Calculated properties

At the r2SCAN meta-GGA level, Sn$_{\mathrm{Ti}}$ (14-fold site) in Ti$_4$GeN$_2$ (space group Cmcm, #63) (1 in 24) shows an energy of substitution of 4.19 eV.
At the r2SCAN meta-GGA level, Ag$_{\mathrm{Au}}$ in LaAuCu$_4$ (space group F$\bar{4}$3m, #216) (1 in 4) shows a density of states N(E) averaged over approximately E$_F$ ± 0.4 eV of 0.452 states/eV per atom.
According to r2SCAN meta-GGA, the Ta$_2$NbC$_3$ (10$\bar{1}$0) surface (space group P$\bar{3}$m1, #164) (8.2 Å film) has a surface energy of 3.31 J/m2.
According to DFT (PBEsol), B8N3P4As (space group Pmm2) has an arithmetic mean of the Voigt and Reuss shear moduli of 171.0 GPa, a Young's modulus (Voigt–Reuss–Hill average) of 401.0 GPa, a Poisson's ratio (Voigt–Reuss–Hill average) of 0.173 and a Vickers hardness predicted by an empirical model of 25.82 GPa.
At the r2SCAN meta-GGA level, V$_{\mathrm{Zr}}$ (q = 0) (site 2 of 2) in Pb$_3$Zr$_2$TiO$_9$ (space group P3m1, #156) (30-atom cell, from the pure elements) shows a formation energy of 15.90 eV.
At the HSE06 hybrid DFT level, the Ba$_2$TaN$_3$ (001) surface (space group C2/c, #15) (19.7 Å film) shows an E$_{vac}$ − E$_{VBM}$ of 4.09 eV.
At the r2SCAN+SOC level, a neutral Cu vacancy in CuSbSe (space group Pnma) (24-atom cell, from the pure elements) (remark: doubtful: it includes the strain energy of another functional's geometry) shows a formation energy of 0.12 eV.
According to HSE06 hybrid DFT, S substituting for Se in Sc2Se (space group P63/mmc) (1 in 8) has an energy of substitution of -0.65 eV.